{"compound": "Si(OEt)4 adsorbed on Si(100)-(2×1), with one F on each dimer atom", "system": "coverage 0.85 per nm², reacted: split into SiC6H15O3F (with F from the surface, unbound) and C2H5O (on Si), 1 Si-O bond opened", "method": "rev-vdW-DF2//r²SCAN+rVV10", "remark": "not checked against measurements; other products may be lower", "reactive adsorption energy from the gas (negative if exothermic) [eV]": -0.94}
{"compound": "reaction SiClI2* → SiI2* + Cl* on Si-terminated ZrSi2(021) (axes c < a < b)", "method": "r²SCAN+rVV10//rev-vdW-DF2", "remark": "the same calculation in rev-vdW-DF2 missed its lab check; the saddle has no imaginary mode on a rigid slab; the surface itself rearranges; the saddle is mainly another motion than the bond's breaking", "activation barrier from the adsorbed reactant [eV]": 0.49}
{"compound": "pair of neutral Ga and Ge atoms in vacuum", "system": "lowest electronic state found, positive when Ge carries the partial positive charge", "method": "scalar-relativistic r²SCAN", "dipole moment (1.2 Å apart) [D]": -0.21, "dipole moment (1.3 Å apart) [D]": -0.38, "dipole moment (1.4 Å apart) [D]": -0.53, "dipole moment (1.5 Å apart) [D]": -0.67, "dipole moment (1.6 Å apart) [D]": -0.80, "dipole moment (1.8 Å apart) [D]": -1.00}
{"compound": "orthorhombic diruthenium phosphide", "space_group": "Pnma", "system": "r2SCAN-relaxed structure, b < a < c", "method": "r²SCAN with spin–orbit coupling", "ballistic conductance per area (across the (001) plane) [×10¹⁵ S/m²]": 0.319, "ballistic conductance per area (across the (100) plane) [×10¹⁵ S/m²]": 0.361, "ballistic conductance per area (across the (010) plane) [×10¹⁵ S/m²]": 0.319, "ballistic conductance per area (across the (110) plane) [×10¹⁵ S/m²]": 0.331, "ballistic conductance per area (across the (101) plane) [×10¹⁵ S/m²]": 0.338, "ballistic conductance per area (across the (011) plane) [×10¹⁵ S/m²]": 0.311}
{"compound": "the reaction CH3CH2CH2CH* → CH3CH2CH2C* + H* on Ir(211)", "method": "RPBE//rev-vdW-DF2", "remark": "not checked against measurements", "reaction energy (each species adsorbed separately) [eV]": -0.46}
{"compound": "InGaZnO4 (R3m) with Hf on 6.25% of the Zn sites (7.7×10²⁰ cm⁻³)", "system": "crystal with Ga and Zn in separate layers, periodic array of neutral dopants, at the undoped r2SCAN lattice, no spin-orbit coupling", "method": "TASK on r²SCAN geometries", "remark": "not checked against measurements", "number of free electrons per dopant": 2}
{"compound": "one N atom replacing one O atom in amorphous In-Ga-Zn oxide (In:Ga:Zn atomic ratio 1:1:2)", "system": "O site, original bond lengths In–O 2.04 Å, Zn–O 2.07 Å, Zn–O 2.10 Å, In–O 2.17 Å", "method": "r2SCAN", "remark": "a learned potential made the glass; not checked against measurements, and a related check on crystals missed; one site in one model", "reaction energy of filling the O vacancy (negative if favourable) (from ½N2, charge 0 when empty and -1 when filled, Fermi level at the conduction band minimum) [eV]": 1.02, "reaction energy of filling the O vacancy (negative if favourable) (from ½N2, charge +2 when empty and -1 when filled, Fermi level at the conduction band minimum) [eV]": 0.26}
{"compound": "missing N atom near the interface of an Al2O3 film on GaN(0001)", "system": "4.1 Å into the GaN from interface 1 (Ga-face (0001) GaN against Al2O3), site bonded to 4 Ga", "method": "HSE06", "remark": "one site in one model; this method missed its lab check", "vertical level above valence band of GaN (charge +1 to 0) [eV]": 3.63, "relaxation energy after the vertical transition (charge +1 to 0) [eV]": 0.68, "vertical level above valence band of GaN (charge 0 to +1) [eV]": 2.13, "relaxation energy after the vertical transition (charge 0 to +1) [eV]": 0.83, "mass-weighted displacement ΔQ between the charge states (+1/0) [amu^½ Å]": 3.4}
{"compound": "amorphous InGaZnO4 (cooled at 3 K/ps)", "system": "O atom (bonded to 2 Ga and 1 Zn; 3.17 Å from the defect) at an O vacancy (charge 0; the missing O was bonded to 1 In, 1 Ga and 2 Zn; nearest metals Ga at 1.7 Å, Zn at 1.7 Å, In at 2.6 Å, Zn at 2.8 Å and Ga at 3.7 Å)", "method": "LAK on r²SCAN geometries", "remark": "such values missed their lab check; a learned potential made the glass", "quadrupole coupling C_Q of ¹⁷O [MHz]": 4.34}
{"compound": "conversion of Al(N(CH3)2)3 and TaCl5 into Al(N(CH3)2)3Cl and TaCl4 (all adsorbed) on the aluminum-terminated (110) face of Al3Ta", "method": "harmonic transition-state theory on RPBE//rev-vdW-DF2", "remark": "the program warned about an electronic state", "log10 of the backward rate constant in s⁻¹ (300 °C, per site at unit coverages)": -0.6}
{"compound": "the gas-phase dissociative electron attachment e⁻ + SnH3(SiH3) → SnH2(SiH3)⁻ + H", "method": "PBE0-D3(BJ)//ωB97X-D3(BJ)", "remark": "not checked against measurements", "thermochemical threshold energy at 0 K [eV]": 0.91}
{"compound": "interstitial H near the GeO2/Ge(001) interface", "system": "depth 4.2 Å in Ge (interface 1), bonded to 2 Ge in charge state +1 and to 1 Ge in charge state -1", "method": "HSE06", "remark": "one site in one model; this method missed its lab check", "isotropic Ge-73 hyperfine coupling of the atom with the most spin (charge state 0) [MHz]": -99.1}
{"compound": "Si–O bond cleavage in SiF3-OSiH3 (a cluster model of SiO2) by NH2O⁻ in aqueous solution", "system": "associative attack at 1 molar etchant, with 3 more water molecules included explicitly", "method": "PBE0-D3(BJ)/SMD//B3LYP-D4", "remark": "this method missed its lab check; no saddle was found, so a constrained structure stands in for it; in ωB97M-V/SMD it lies below a neighboring minimum, so is no barrier from that side", "Gibbs energy of the first transition state relative to the separated reactants (Si-N forms and H transfer, 25 °C) [kJ/mol]": 35.9}
{"compound": "cubic HfSb", "space_group": "P213", "system": "at the r2SCAN equilibrium geometry", "method": "PBEsol + Boltzmann transport with a constant mean free path", "remark": "not checked against measurements", "transverse orbital magnetoresistance Δρ/ρ (averaged over three axes, with field times mean free path at 100 T nm) [%]": 0.77, "transverse orbital magnetoresistance Δρ/ρ (averaged over three axes, with field times mean free path at 1000 T nm) [%]": 25, "longitudinal orbital magnetoresistance Δρ/ρ (averaged over three axes, with field times mean free path at 100 T nm) [%]": 0.20, "longitudinal orbital magnetoresistance Δρ/ρ (averaged over three axes, with field times mean free path at 1000 T nm) [%]": 4.6}
{"compound": "gas-phase dissociative ionization e⁻ + V(O)Me2 → VMe2 + O⁺ + 2 e⁻", "method": "B2GP-PLYP-D3(BJ)//ωB97X-D3(BJ)", "remark": "not checked against measurements", "thermochemical threshold energy at 0 K [eV]": 20.48}
{"compound": "the reaction AlH2* → AlH* + H* on Al-terminated γ-TiAl(110)", "method": "r²SCAN+rVV10//rev-vdW-DF2", "remark": "this method puts whole depositions too far uphill; the slab's lower magnetic state isn't used", "reaction energy (each species adsorbed separately) [eV]": -0.61}